Calculated properties

| Compound | Symmetry | Case | Theory | net magnetic moment μ [μB per atom] |
|---|---|---|---|---|
| Ru2CoCuAl4 | - | (110)-oriented film, about 8 Å thick, with Ag for the outermost Al | DFT (PBEsol) | 0.10 |
| MnRhCoSi(110) surface | #216 | 6.1 Å film | HSE06 hybrid DFT | 1.40 |